4H-SiC (space group P63mc), As on Si's site next to Cl on C's site, on the hexagonal site of C and the hexagonal site of Si, net spin 1 μB at charge +1 and 0 μB at charge 0 by DFT-HSE06 (remark: depends on the cell's size; from an extrapolated curve; such barriers missed their lab check, and real ones can be far lower) => classical hole capture barrier at charge 0 from the configuration coordinate diagram 2.05 eV
hafnon (HfSiO4), silicon–silicon complex (Si_Hf–Si_Hf), charge +3, spin 3/2, about C1 symmetry, nucleus: Hf with 8 O at 2.04 to 2.33 Å, 4.05 Å from the atom with the most spin by r2SCAN on HSE06 geometries (remark: the isotropic part lacks core polarization) => Hf-177 isotropic HFCC -9.38 MHz, ¹⁷⁷Hf anisotropic hyperfine parameter b (A∥ = a + 2b) -0.21 MHz
elementary step cyclo[CCCHCHCH]* → cyclo[CCCCHCH]* + H* on the Si/Ti-terminated Ti5Si3(0001) surface by rev-vdW-DF2 (remark: not checked against measurements; the program warned about an electronic state) => ΔE_rxn (species adsorbed separately) -0.99 eV
initially bare rutile SnO2(110), after replacing 2.3 O per nm² by S, 1.29 nm² supercell by RPBE//r2SCAN+rVV10 (remark: sensitive to the slab's thickness) => vacuum level offset between the modified and unmodified surfaces (modified minus unmodified), referenced to the bulk-like region of the slab 0.10 eV
HfZrO4 (space group Pc), La on Zr's site next to Sc on Hf's site, polar orthorhombic phase, Hf and Zr in alternate (001) planes, charge -1, spin 1/2, about C1 symmetry, nucleus: La with 8 O at 2.30 to 2.93 Å, part of the defect, 2.31 Å from the atom with the most spin by DD-PBE0 on HSE06 geometries (remark: this charge is never the stable one) => spin density integrated over the atom's Voronoi cell 0.033 electrons
zinc-blende ZnS(110), with one H2S for each top Zn, a third of them split into SH and H, reaction S-H* + InMe3 → S-InMe2* + CH4 (first ligand exchange), 1.22 nm² cell by HSE06-D3(BJ)//r2SCAN+rVV10 (remark: not checked against measurements) => ΔE_ads before reaction (negative if bound) -0.97 eV, net reaction energy including product desorption, from separated reactants to separated products -2.74 eV, energy change from separated reactants to products still adsorbed on the surface -2.96 eV, ΔE_des of the gaseous product 0.22 eV
alpha-Al2O3 (space group R-3c), iridium at the aluminum position (Ir_Al), charge -2, spin 1, about C3 symmetry, nucleus: Ir with 6 O at 2.13 to 2.32 Å, part of the defect and with the most spin by DFT-HSE06 (remark: transition-metal guests' couplings missed their lab check; this charge is never the stable one; much of the isotropic part may be the PAW potential's error; the PAW potential made test molecules' isotropic parts too large; the orbital term is left out, and may be large; the isotropic part lacks core polarization; in a test radical the isotropic part was over 25% off the all-electron value) => smallest-magnitude principal value of the ¹⁹³Ir hyperfine tensor -134 MHz, principal ¹⁹³Ir hyperfine coupling constant (second largest in magnitude) -134 MHz, iridium-193 hyperfine tensor eigenvalue with the largest absolute value -142 MHz
amorphous In-Ga-Zn oxide (In:Ga:Zn = 2:1:3), O atom (bonded to 1 In and 3 Zn; 3.17 Å from the defect) at an O vacancy holding one H (charge +1; as H on metal; the missing O was bonded to 3 In and 1 Zn; nearest metals In at 2.0 Å, In at 2.1 Å, Zn at 2.5 Å, In at 2.6 Å and Zn at 3.2 Å) by DFT-r2SCAN (remark: not checked against measurements; a learned potential made the glass; without the cell's charged background, about 0.2 eV higher per unit of positive charge; with the core hole its sign may differ) => initial-state contribution to the O 1s binding energy shift from the average over O atoms in the defect-free film -0.01 eV, initial-state O 1s core-level binding energy shift relative to the same atom in the defect-free structure 0.13 eV
amorphous indium gallium oxide with an atomic In:Ga ratio of 1:5, Ga atom (bonded to 5 O; 3.74 Å from the defect) at interstitial H (charge -1; as a hydroxyl; nearest metals Ga at 2.6 Å, In at 2.7 Å, Ga at 2.8 Å, Ga at 2.9 Å and Ga at 3.2 Å) by DFT-r2SCAN (remark: not checked against measurements; a learned potential made the glass; metals trap two of the electrons, and in HSE06 such forms are almost never as stable as charge +1; includes a lasting rearrangement of the glass; without the cell's charged background, about 0.2 eV higher per unit of positive charge; with the core hole its sign may differ) => initial-state contribution to the Ga 1s binding energy shift from the average over Ga atoms in the defect-free film -0.04 eV, initial-state Ga 1s core-level binding energy shift relative to the same atom in the defect-free structure 0.15 eV
the reaction ZrCp2Cl2(g) + 9/2 SiH2I2(g) → ZrSi2(s) + 2 CpH(g) + 3/2 SiI4(g) + SiCl2(g) + 2 H2(g) + 3 HI(g) by r2SCAN+rVV10//rev-vdW-DF2 (remark: this method missed its lab check, putting depositions too far uphill) => reaction energy (electronic) 5.76 eV, reaction Gibbs energy at 200 °C with all gaseous species at partial pressures of 1 bar 3.26 eV, reaction Gibbs energy at 300 °C with all gaseous species at partial pressures of 1 bar 2.78 eV, reaction Gibbs energy at 400 °C with all gaseous species at partial pressures of 1 bar 2.30 eV
zinc-blende GaP (space group F-43m), Ag on Ga's site by DD-RSH-CAM (remark: less sure for a partly filled d or f shell) => (0/−) thermodynamic transition level above the valence band edge 0.60 eV, (0/−) thermodynamic transition level below the conduction band edge 1.72 eV, (−/2−) thermodynamic transition level above the valence band edge 1.05 eV, (−/2−) thermodynamic transition level below the conduction band edge 1.26 eV
atomic N adsorbed on Rh(111) precovered with 3.0 PF3 per nm², 1.01 nm² cell by r2SCAN+rVV10//rev-vdW-DF2 (remark: the same calculation in rev-vdW-DF2 missed its lab check on clean surfaces; the slab's lower magnetic state isn't used) => ΔE_f [NH3(g)/H2(g) reference] 0.41 eV, adsorption energy difference from the bare surface (positive if weaker) 0.07 eV
a free-standing (001) film of 2 cation layers cut from α-PbO2-type (Pbcn) TiO2, indexed on a 4.5 × 5.5 × 4.9 Å cell, bare by r2SCAN+rVV10 (remark: not checked against measurements; the film left that phase as it relaxed, and what it became depends on the search; the k-mesh can miss a band edge) => average ionization potential of the two surfaces 8.98 eV, electron affinity averaged over both surfaces 5.25 eV, calculated electronic band gap (counting any surface states) 3.73 eV
amorphous InGaZnO_x (In/Ga/Zn molar ratio 3/2/1), Ga atom (neighbours O at 1.84, 1.84 and 1.95 Å; H at 1.60 Å; nearest metal Zn at 2.83 Å; 1.6 Å from the defect) at an O vacancy holding one H (charge +1; as H on metal; the missing O was bonded to 1 In, 1 Ga and 2 Zn; nearest metals Ga at 1.9 Å, Zn at 2.3 Å, In at 2.5 Å, Zn at 2.6 Å and Ga at 3.2 Å) by LAK ΔSCF on r2SCAN geometries (remark: not checked against measurements; a learned potential made the glass; includes a lasting rearrangement of the glass; without the cell's charged background, about 0.2 eV higher per unit of positive charge) => Ga 2p core-level shift (CLS) from the mean Ga binding energy in the pristine film 0.48 eV
the gas-phase dissociative electron attachment e⁻ + MnEt(CO)4 → MnEt(CO)3⁻ + CO by r2SCAN-D4//ωB97X-D3(BJ) (remark: not checked against measurements; the double hybrid and the other functionals disagree) => 0 K thermochemical limit for the reaction -0.11 eV
CH2* on hfac-precovered Ir(111) (1.9 hfac/nm²), 1.61 nm² cell, hfac: hexafluoroacetylacetonate by r2SCAN+rVV10//rev-vdW-DF2 (remark: the same calculation in rev-vdW-DF2 missed its lab check on clean surfaces) => ΔE_f [CH4(g)/H2(g) reference] 0.65 eV
initially clean w-ZnO(10-10) after exchanging 3.0 O per nm² for 2 Br each, 1.34 nm² supercell by rev-vdW-DF2//r2SCAN+rVV10 (remark: a rebuilt layer, which a real surface needn't reach) => vacuum level offset between the modified and unmodified surfaces (modified minus unmodified), referenced to the bulk-like region of the slab 0.29 eV
sinoite (Si2N2O), boron–vacancy complex (B_Si–V_O), most stable geometry for each charge state by DFT-HSE06 (remark: not checked against measurements) => (+/0) thermodynamic transition level above the valence band edge 2.82 eV, pressure coefficient of the energy separation from the VBM up to the (+1/0) level -3 meV/GPa, pressure coefficient of the depth of the (+1/0) charge transition level below the conduction band edge 61 meV/GPa
hydroxylated hexagonal La2O3(0001), with 10.0 OH per nm², surface O atom (bonded to 3 La, and to W of the adsorbate; 0.7 Å below the adsorbate-free surface's top heavy atom) beside the adsorbed product of the step O-H* + WF6 → O-WF5* + HF, coverage 0.83 per nm² by r2SCAN ΔSCF on r2SCAN+rVV10 geometries (remark: its lab check passed, but had no case like this; one of several forms of this termination; the surface is metastable, as it has a lower form; the product may have lower forms; a little less sure, as it converged slowly) => BE(O 1s) relative to E_vac of the surface prior to adsorption (single-line experimental calibration) 533.96 eV
gaseous PH(NEt2)2⁺, doublet, cation of: bis(diethylamino)phosphine by ωB97X-D3(BJ) => charge on the P atom from Hirshfeld population analysis (HPA) 0.38 e, q_Hirshfeld(terminal H on central P) 0.04 e, least positive Hirshfeld charge on one diethylamido ligand 0.20 e, most positive Hirshfeld charge on one diethylamido ligand 0.38 e, spin population (Hirshfeld) of the phosphorus atom 0.42, net Hirshfeld spin population at the lone H ligand of the central P 0.06
the gas-phase dissociative electron attachment e⁻ + Sb(tBu)Cl2 → SbCl2⁻ + tBu by B2GP-PLYP-D3(BJ)//ωB97X-D3(BJ) (remark: not checked against measurements; a ground state's spin is unsure) => 0 K thermochemical limit for the reaction 0.45 eV
SiCl4 adsorbed on a CoSi2(111) slab, Si-terminated and precovered with 3.4 Cp per nm², supercell area of 1.49 nm² by rev-vdW-DF2 (remark: this method missed its lab check on clean surfaces; the search may have missed a lower arrangement of the layer) => adsorption energy (negative values indicate binding) -0.42 eV
ZnMgSe2 (space group P-4m2), calcium at the magnesium position (Ca_Mg), chemically ordered alloy by DD-RSH-CAM (remark: a charge may not be stable) => (2+/0) thermodynamic transition level above the valence band edge 0.24 eV, (2+/0) thermodynamic transition level below the conduction band edge 3.51 eV
fluorinated monoclinic HfO2(001), with 7.6 bridging F per nm², after replacing 3.8 O per nm² by 2 F each, reaction O(surface) + 2 HF(g) → 2 F(surface) + H2O(g), 1.05 nm² cell by HSE06//r2SCAN+rVV10 (remark: not checked against measurements; the starting surface has a lower form) => average ΔE of reaction over the coverage range from zero to the present coverage -1.58 eV, mean energy of reaction for raising the coverage from 2.8 per nm² to this value -1.46 eV
gas-phase protonolysis CpNi(NO) + HCOOH → Ni(HCOO)(NO) + CpH by ωB97M-V//ωB97X-D3(BJ) (remark: this method missed its lab check on transition metals' reaction enthalpies; spin-contaminated) => enthalpy of reaction at 298 K 55.1 kJ mol⁻¹, reaction Gibbs free energy (T = 100 °C, p = 1 bar) 47.2 kJ mol⁻¹, reaction Gibbs free energy (T = 200 °C, p = 1 bar) 45.1 kJ mol⁻¹, reaction Gibbs free energy (T = 300 °C, p = 1 bar) 43.0 kJ mol⁻¹, reaction Gibbs free energy (T = 400 °C, p = 1 bar) 41.0 kJ mol⁻¹
one-layer-thick 2D WSe2, one impact of a neutral 25 eV Kr atom, normal incidence, aimed 0.1 Å from the highest W atom, path passing 1.84 Å from one top Se and 1.87 Å from another, slab at 0 K, depth below the host's highest atom (negative above) by r2SCAN molecular dynamics (remark: one trajectory, not a mean) => projectile KE after 1.3 fs 25.03 eV, projectile KE after 9.8 fs 24.91 eV, projectile KE after 18.5 fs 23.96 eV, projectile KE after 27.5 fs 20.05 eV, projectile KE after 38 fs 10.44 eV, projectile KE after 40.7 fs 8.04 eV
abstraction reaction WBr5 + SiCl3 → WBr4 + SiBrCl3 in the gas phase by r2SCAN-D4//ωB97X-D3(BJ) (remark: the same calculation in ωB97M-V missed its lab check on transition metals' reaction enthalpies; strong spin-orbit coupling is left out) => enthalpy of reaction at 298 K -179.2 kJ mol⁻¹
bare Ge(100), with buckled dimers (p(2×2)), C atom (in C5H5; bonded to H and 2 C; C-C 1.36 to 1.45 Å; one of 2 alike) of the adsorbed product of the step MgCp2 → Mg(C5H5)* + C5H5*, coverage 0.78 per nm² by r2SCAN on r2SCAN+rVV10 geometries (remark: the product may have lower forms) => initial-state Bader charge of C (no core hole) -0.12 e, final-state Bader charge of C, including the core-hole charge -1.24 e, core-hole-induced increase in the adsorbate's Bader electron count (overestimates CT) 0.34, spread of initial-state C 1s binding-energy shifts over like sites (maximum minus minimum) 0.09 eV
non-polar orthorhombic (Pbcn) Hf0.5Zr0.5O2 with Y on 6.25% of the cation sites and W on 3.12% of the cation sites, stress-free, one quasi-random Zr15Hf14Y2WO64 cell by r2SCAN+rVV10 (remark: not checked against measurements) => shortest axis of the pseudocubic unit cell 4.978 Å, median of the three pseudocubic lattice parameters 5.207 Å, pseudocubic long-axis length 5.686 Å
the reactant complex of the gas-phase ligand exchange Ir(CH2CHCHCH2)Cp + Al(CH3)3 → Ir(CH2CHCHCH2)(CH3) + Al(CH3)2Cp, singlet by ωB97X-D3(BJ) => Al–C distance (bond formed in the reaction) 2.99 Å, Al–C Mayer BO (bond made in the reaction) 0.03
gas-phase dissociative ionization e⁻ + Si(NMe2)3(OiPr) → Si(NMe2)2(OiPr) + NMe2⁺ (rearranged) + 2 e⁻ by B2GP-PLYP-D3(BJ)//ωB97X-D3(BJ) (remark: not checked against measurements) => 0 K thermochemical limit for the reaction 10.00 eV
baddeleyite (ZrO2), calcium–vacancy complex (Ca_Zr–V_O), charge -1, spin 1/2, on the O site with 3 Zr at a mean 2.09 Å, about C1 symmetry, nucleus: Zr with 6 O at 2.05 to 2.27 Å, 3.48 Å from the atom with the most spin by DFT-HSE06 (remark: hardly checked against measurements for such a metal; much of the isotropic part may be the PAW potential's error; the isotropic part is numerically unsure by about 3 MHz; the orbital term is left out, and may be large; the isotropic part lacks core polarization) => zirconium-91 principal hyperfine coupling (smallest in magnitude) -32.8 MHz, ⁹¹Zr principal hyperfine coupling constant of intermediate magnitude -40.3 MHz, ⁹¹Zr principal hyperfine coupling constant of largest magnitude -73.0 MHz